First-principles data

Task: estimate the LAK on r2SCAN geometries result for an O vacancy (charge +1; the missing O was bonded to 3 In; nearest metals In at 1.5 Å, In at 1.9 Å, In at 3.4 Å, Zn at 3.5 Å and In at 3.5 Å) in indium zinc oxide (amorphous, 2 In per 1 Zn) (remark: not checked against measurements; a learned potential made the glass; it may ionize in a larger cell; this form is never the stable one in HSE06).
Answer: RMS field spread σ_B of the whole In, Ga and H EPR hyperfine pattern about its center of gravity 249.4 mT, rms EPR linewidth ΔB_rms (whole pattern, In, Ga and H hyperfine structure, top-contributing nucleus left out) 83.4 mT and participation ratio P of the spin distribution (~170-atom cell, whole cell = 1) 0.062

Task: estimate the LAK on r2SCAN geometries result for an O vacancy holding one H (charge 0; as H on metal; the missing O was bonded to 1 In, 1 Ga and 1 Zn; nearest metals Zn at 1.4 Å, Ga at 2.0 Å, In at 3.0 Å, In at 3.2 Å and Ga at 3.3 Å) in amorphous InGaZnO4 (cooled at 270 K/ps) (remark: not checked against measurements; a learned potential made the glass; it may ionize in a larger cell; this form is never the stable one in HSE06).
Answer: RMS field spread σ_B of the whole In, Ga and H EPR hyperfine pattern about its center of gravity 353.7 mT, rms EPR linewidth ΔB_rms (whole pattern, In, Ga and H hyperfine structure, top-contributing nucleus left out) 132.4 mT and participation ratio P of the spin distribution (~170-atom cell, whole cell = 1) 0.049

Task: estimate the LAK on r2SCAN geometries result for interstitial H (charge 0; as H on metal; nearest metals Zn at 1.7 Å, Zn at 1.9 Å, Zn at 2.7 Å, In at 2.8 Å and Zn at 2.8 Å) in amorphous In-Ga-Zn oxide (In:Ga:Zn = 1:3:2) (remark: not checked against measurements; a learned potential made the glass; this form is never the stable one in HSE06).
Answer: RMS field spread σ_B of the whole In, Ga and H EPR hyperfine pattern about its center of gravity 14.6 mT, rms EPR linewidth ΔB_rms (whole pattern, In, Ga and H hyperfine structure, top-contributing nucleus left out) 3.6 mT and participation ratio P of the spin distribution (~170-atom cell, whole cell = 1) 0.049

Task: estimate the LAK on r2SCAN geometries result for an O vacancy (charge +1; the missing O was bonded to 3 Ga; nearest metals Ga at 1.6 Å, Ga at 1.8 Å, Ga at 2.4 Å, Ga at 3.6 Å and Ga at 3.7 Å) in amorphous indium gallium zinc oxide with an atomic ratio of In:Ga:Zn = 1:4:1 (remark: not checked against measurements; a learned potential made the glass; this form is never the stable one in HSE06).
Answer: RMS field spread σ_B of the whole In, Ga and H EPR hyperfine pattern about its center of gravity 62.3 mT, rms EPR linewidth ΔB_rms (whole pattern, In, Ga and H hyperfine structure, top-contributing nucleus left out) 31.6 mT and participation ratio P of the spin distribution (~170-atom cell, whole cell = 1) 0.044

Q: What does HSE06 on r2SCAN geometries give for an O vacancy (charge +1; the missing O was bonded to 1 In and 2 Ga; nearest metals Ga at 1.8 Å, In at 1.9 Å, Ga at 2.8 Å, Ga at 3.2 Å and Ga at 3.6 Å) in amorphous In-Ga-Zn oxide (In:Ga:Zn = 2:3:1) (remark: not checked against measurements; a learned potential made the glass; this form is never the stable one in HSE06)?
A: The RMS field spread σ_B of the whole In, Ga and H EPR hyperfine pattern about its center of gravity is 217.7 mT, the rms EPR linewidth ΔB_rms (whole pattern, In, Ga and H hyperfine structure, top-contributing nucleus left out) is 43.0 mT and the participation ratio P of the spin distribution (~170-atom cell, whole cell = 1) is 0.042.

Q: What does LAK on r2SCAN geometries give for an O vacancy (charge +1; the missing O was bonded to 2 Ga and 1 Zn; nearest metals Ga at 1.9 Å, Zn at 2.2 Å, Ga at 2.9 Å, Ga at 3.0 Å and Ga at 3.6 Å) in amorphous Ga-Zn oxide (Ga:Zn = 1:1) (remark: not checked against measurements; a learned potential made the glass; this form is never the stable one in HSE06)?
A: The RMS field spread σ_B of the whole In, Ga and H EPR hyperfine pattern about its center of gravity is 29.0 mT, the rms EPR linewidth ΔB_rms (whole pattern, In, Ga and H hyperfine structure, top-contributing nucleus left out) is 1.5 mT and the participation ratio P of the spin distribution (~160-atom cell, whole cell = 1) is 0.045.

Q: What does LAK on r2SCAN geometries give for an O vacancy holding one H (charge 0; as H on metal; the missing O was bonded to 3 Ga; nearest metals Ga at 1.7 Å, Ga at 2.2 Å, Ga at 2.3 Å, Zn at 3.2 Å and Ga at 3.5 Å) in gallium zinc oxide (amorphous, 5 Ga per 1 Zn) (remark: not checked against measurements; a learned potential made the glass; this form is never the stable one in HSE06)?
A: The RMS field spread σ_B of the whole In, Ga and H EPR hyperfine pattern about its center of gravity is 117.1 mT, the rms EPR linewidth ΔB_rms (whole pattern, In, Ga and H hyperfine structure, top-contributing nucleus left out) is 34.3 mT and the participation ratio P of the spin distribution (~170-atom cell, whole cell = 1) is 0.037.

Task: estimate the LAK on r2SCAN geometries result for an O vacancy (charge +1; the missing O was bonded to 3 In and 1 Zn; nearest metals Zn at 1.9 Å, In at 2.1 Å, In at 2.4 Å, In at 2.7 Å and Zn at 3.6 Å) in amorphous indium gallium zinc oxide with an atomic ratio of In:Ga:Zn = 1:1:2 (remark: not checked against measurements; a learned potential made the glass; it may ionize in a larger cell; this form is never the stable one in HSE06).
Answer: RMS field spread σ_B of the whole In, Ga and H EPR hyperfine pattern about its center of gravity 381.7 mT, rms EPR linewidth ΔB_rms (whole pattern, In, Ga and H hyperfine structure, top-contributing nucleus left out) 28.6 mT and participation ratio P of the spin distribution (~160-atom cell, whole cell = 1) 0.055

Q: What does DFT-r2SCAN give for an O vacancy (charge +1; the missing O was bonded to 2 Ga and 1 Zn; nearest metals Ga at 1.7 Å, Zn at 1.9 Å, Zn at 2.5 Å, Ga at 3.2 Å and Zn at 3.6 Å) in gallium zinc oxide (amorphous, 1 Ga per 2 Zn) (remark: not checked against measurements; a learned potential made the glass; this form is never the stable one in HSE06)?
A: The RMS field spread σ_B of the whole In, Ga and H EPR hyperfine pattern about its center of gravity is 54.2 mT, the rms EPR linewidth ΔB_rms (whole pattern, In, Ga and H hyperfine structure, top-contributing nucleus left out) is 1.7 mT and the participation ratio P of the spin distribution (~160-atom cell, whole cell = 1) is 0.054.

Q: What does DFT-r2SCAN give for interstitial H (charge 0; as H on metal; nearest metals Ga at 2.2 Å, In at 2.8 Å, Ga at 2.8 Å, Ga at 3.0 Å and Ga at 3.1 Å) in indium gallium oxide (amorphous, 1 In per 5 Ga) (remark: not checked against measurements; a learned potential made the glass; the structure isn't a minimum in HSE06; this form is never the stable one in HSE06)?
A: The RMS field spread σ_B of the whole In, Ga and H EPR hyperfine pattern about its center of gravity is 24.7 mT, the rms EPR linewidth ΔB_rms (whole pattern, In, Ga and H hyperfine structure, top-contributing nucleus left out) is 9.0 mT and the participation ratio P of the spin distribution (~180-atom cell, whole cell = 1) is 0.016.

Q: What does HSE06 on r2SCAN geometries give for interstitial H (charge 0; as a hydroxyl; nearest metals Ga at 2.2 Å, Ga at 2.6 Å, Ga at 2.7 Å, Ga at 2.7 Å and Ga at 2.7 Å) in amorphous-phase Ga2O3 (remark: not checked against measurements; a learned potential made the glass; this form is never the stable one in HSE06)?
A: The RMS field spread σ_B of the whole In, Ga and H EPR hyperfine pattern about its center of gravity is 132.9 mT, the rms EPR linewidth ΔB_rms (whole pattern, In, Ga and H hyperfine structure, top-contributing nucleus left out) is 3.8 mT and the participation ratio P of the spin distribution (~180-atom cell, whole cell = 1) is 0.018.

Task: estimate the DFT-r2SCAN result for an O vacancy (charge +1) in amorphous indium gallium zinc oxide with an atomic ratio of In:Ga:Zn = 3:2:1 (remark: not checked against measurements; a learned potential made the glass; such forms are almost never the stable ones; most sites may ionize in a larger cell).
Answer: SD of the complete ESR hyperfine pattern from In, Ga and H (17-site average) 186.1 mT, minimum standard deviation of the full EPR spectrum due to In, Ga and H hyperfine coupling among 17 sites 37.8 mT, highest root-mean-square width of the overall ESR hyperfine envelope from In, Ga and H nuclei among 17 sites 451.8 mT and 1σ spread among 17 sites in the standard deviation of the whole electron spin resonance pattern due to indium, gallium and hydrogen hyperfine splittings 122.7 mT

Task: estimate the DFT-r2SCAN result for an O vacancy (charge +1) in amorphous indium gallium zinc oxide with an atomic ratio of In:Ga:Zn = 3:1:1 (remark: not checked against measurements; a learned potential made the glass; such forms are almost never the stable ones; most sites may ionize in a larger cell; some sites aren't minima in HSE06).
Answer: SD of the complete ESR hyperfine pattern from In, Ga and H (19-site average) 240.3 mT, minimum standard deviation of the full EPR spectrum due to In, Ga and H hyperfine coupling among 19 sites 82.6 mT, highest root-mean-square width of the overall ESR hyperfine envelope from In, Ga and H nuclei among 19 sites 656.6 mT and 1σ spread among 19 sites in the standard deviation of the whole electron spin resonance pattern due to indium, gallium and hydrogen hyperfine splittings 131.1 mT

Task: estimate the LAK on r2SCAN geometries result for an O vacancy (charge +1; the missing O was bonded to 2 In and 2 Zn; nearest metals Zn at 1.8 Å, Zn at 1.9 Å, In at 2.2 Å, In at 2.6 Å and Ga at 3.3 Å) in amorphous In-Ga-Zn oxide (In:Ga:Zn = 2:1:2) (remark: not checked against measurements; a learned potential made the glass; it may ionize in a larger cell; this form is never the stable one in HSE06).
Answer: RMS field spread σ_B of the whole In, Ga and H EPR hyperfine pattern about its center of gravity 21.6 mT, rms EPR linewidth ΔB_rms (whole pattern, In, Ga and H hyperfine structure, top-contributing nucleus left out) 8.4 mT and participation ratio P of the spin distribution (~160-atom cell, whole cell = 1) 0.077

Task: estimate the DFT-r2SCAN result for an O vacancy (charge +1; the missing O was bonded to 1 In and 3 Zn; nearest metals In at 1.8 Å, Zn at 1.9 Å, Zn at 2.2 Å, Zn at 2.6 Å and Zn at 3.3 Å) in indium zinc oxide (amorphous, 1 In per 1 Zn) (remark: not checked against measurements; a learned potential made the glass; it may ionize in a larger cell; this form is never the stable one in HSE06).
Answer: RMS field spread σ_B of the whole In, Ga and H EPR hyperfine pattern about its center of gravity 364.7 mT, rms EPR linewidth ΔB_rms (whole pattern, In, Ga and H hyperfine structure, top-contributing nucleus left out) 18.9 mT and participation ratio P of the spin distribution (~160-atom cell, whole cell = 1) 0.058

Task: estimate the HSE06 on r2SCAN geometries result for an O vacancy (charge +1; the missing O was bonded to 1 In, 1 Ga and 2 Zn; nearest metals Ga at 1.8 Å, Zn at 2.2 Å, In at 2.5 Å, Zn at 2.6 Å and Zn at 3.2 Å) in amorphous In-Ga-Zn oxide (In:Ga:Zn = 1:1:4) (remark: not checked against measurements; a learned potential made the glass; this form is never the stable one in HSE06).
Answer: RMS field spread σ_B of the whole In, Ga and H EPR hyperfine pattern about its center of gravity 68.7 mT, rms EPR linewidth ΔB_rms (whole pattern, In, Ga and H hyperfine structure, top-contributing nucleus left out) 7.7 mT and participation ratio P of the spin distribution (~160-atom cell, whole cell = 1) 0.045

Task: estimate the LAK on r2SCAN geometries result for an O vacancy (charge +1; the missing O was bonded to 1 Ga and 3 Zn; nearest metals Zn at 1.8 Å, Zn at 1.8 Å, Zn at 2.1 Å, Ga at 2.7 Å and In at 3.5 Å) in amorphous indium gallium zinc oxide with an atomic ratio of In:Ga:Zn = 1:2:1 (remark: not checked against measurements; a learned potential made the glass; it may ionize in a larger cell; this form is never the stable one in HSE06).
Answer: RMS field spread σ_B of the whole In, Ga and H EPR hyperfine pattern about its center of gravity 18.8 mT, rms EPR linewidth ΔB_rms (whole pattern, In, Ga and H hyperfine structure, top-contributing nucleus left out) 14.2 mT and participation ratio P of the spin distribution (~170-atom cell, whole cell = 1) 0.062

Q: What does LAK on r2SCAN geometries give for interstitial H (charge 0; as H on metal; nearest metals Zn at 1.8 Å, Zn at 2.4 Å, Ga at 2.7 Å, Ga at 2.8 Å and In at 3.3 Å) in amorphous indium gallium zinc oxide with an atomic ratio of In:Ga:Zn = 1:3:6 (remark: not checked against measurements; a learned potential made the glass; the structure isn't a minimum in HSE06; this form is never the stable one in HSE06)?
A: The RMS field spread σ_B of the whole In, Ga and H EPR hyperfine pattern about its center of gravity is 18.6 mT, the rms EPR linewidth ΔB_rms (whole pattern, In, Ga and H hyperfine structure, top-contributing nucleus left out) is 1.7 mT and the participation ratio P of the spin distribution (~150-atom cell, whole cell = 1) is 0.031.